First-principles data

| Compound | Space group | Case | Functional | Remark | Surface energy γ [J m⁻²] |
|---|---|---|---|---|---|
| orthorhombic AsGa3In2P4 | Imm2 | (100) surface plane, film thickness 8.0 Å | MS0 | doubtful: it includes the strain energy of another functional's geometry | 0.73 |
| thenardite-type cadmium orthosilicate | - | (001) surface plane, film thickness 11.8 Å | GGA-PBEsol | - | 0.86 |
| monoclinic CuPt4Sn | C2/m | (100) surface plane, film thickness 8.8 Å | HSE | doubtful: it includes the strain energy of another functional's geometry | 1.43 |
| orthorhombic Ir5V | Cmmm | (100) surface plane, film thickness 7.6 Å | r²SCAN | - | 3.38 |
| cubic Ta3V | Fm-3m | (110) surface plane, film thickness 4.5 Å | r²SCAN | - | 2.49 |
| monoclinic CdMgSSe | Pm | (010) surface plane, film thickness 6.2 Å | r²SCAN | - | 0.53 |
| tetragonal MgPt2Y | P4/mmm | (110) surface plane, film thickness 9.8 Å | HSE12+SOC | doubtful: it includes the strain energy of another functional's geometry | 1.12 |
| MgScGa | P-62m | (10-10) surface, 6.0 Å film | r²SCAN+D3(BJ)-ATM | - | 1.62 |
| rhombohedral Hf2N4TiV | R-3m | (11-20) surface plane, film thickness 7.7 Å | GGA-PBEsol | - | 2.85 |
| tetragonal Ca2CuLa | P4mm | (110) surface plane, film thickness 5.1 Å | GGA-PBEsol | - | 0.62 |
| rhombohedral AgPd2Y4 | R-3m | (10-11) surface plane, film thickness 12.6 Å | HSE | doubtful: it includes the strain energy of another functional's geometry | 1.07 |
| L10 FeNi | - | (110) surface plane, film thickness 8.7 Å | r²SCAN | doubtful: it includes the strain energy of another functional's geometry | 2.53 |
| monoclinic AlAu8 | C2/m | (100) surface plane, film thickness 17.6 Å | vdW-DF3-opt2 | doubtful: it includes the strain energy of another functional's geometry | 1.22 |
| hexagonal Co3Ti | P63/mmc | (0001) surface plane, film thickness 18.5 Å | MEAM (force field) | - | 2.43 |
| orthorhombic FeNbP | Pnma | (010) surface plane, film thickness 5.3 Å | r²SCAN | doubtful: it includes the strain energy of another functional's geometry | 2.66 |
| rhombohedral Ge4SSe4Sn | R3m | (11-20) surface plane, film thickness 7.9 Å | r²SCAN | - | 0.26 |
| monoclinic LiO2RbZn | C2/m | (100) surface plane, film thickness 14.3 Å | r²SCAN+D3(BJ) | - | 0.83 |
| cubic Co2CuNb | Fm-3m | (110) surface plane, film thickness 10.2 Å | GGA-PBEsol | - | 2.64 |
| cubic CoHfRuSc | F-43m | (110) surface plane, film thickness 8.9 Å | MACE-MPA-0 (machine-learned potential) | - | 1.83 |
| tetragonal GaKPo2 | I4/mcm | (101) surface plane, film thickness 11.0 Å | TM | doubtful: it includes the strain energy of another functional's geometry | 0.34 |
| monoclinic Co2Ge3O8 | C2/m | (100) surface plane, film thickness 9.5 Å | r²SCAN+rVV10 | doubtful: it includes the strain energy of another functional's geometry | 0.90 |
| Ba2Si | Pnma | (001) surface, 19.9 Å film | vdW-DF3-opt1 | - | 0.55 |
| rhombohedral BiO3Y | R-3 | (0001) surface plane, film thickness 19.7 Å | MS1 | doubtful: it includes the strain energy of another functional's geometry | 1.07 |
| orthorhombic copper(III) oxide | Fdd2 | (010) surface plane, film thickness 11.9 Å | GGA-PBEsol | - | 1.23 |
| orthorhombic Mg2SSe | Pmmn | (010) surface plane, film thickness 5.3 Å | DFT-LDA | doubtful: it includes the strain energy of another functional's geometry | 0.53 |
| tetragonal CrN2Nb2Ta | P4/nmm | (100) surface plane, film thickness 9.2 Å | r²SCAN | - | 2.89 |
| L12 uranium trialuminide | - | (111) surface plane, film thickness 12.2 Å | DFT-LDA | not the ground state; doubtful: it includes the strain energy of another functional's geometry | 1.76 |
| ZrSnS4 | P21 | (100) surface, 18.7 Å film | GGA-PBEsol | - | 0.55 |
| tetragonal AgAlCo | I4mm | (110) surface plane, film thickness 8.2 Å | r²SCAN | - | 1.69 |
| trigonal CsP2RbZn2 | P-3m1 | (11-20) surface plane, film thickness 4.1 Å | r²SCAN+D3(BJ)-ATM | - | 0.44 |
| BaSr3Zn2 | P4mm | (110) surface, 11.1 Å film | vdW-DF | doubtful: it includes the strain energy of another functional's geometry | 0.66 |
| tetragonal AuCa3Pd2 | P4/mmm | (110) surface plane, film thickness 7.4 Å | r²SCAN | - | 0.76 |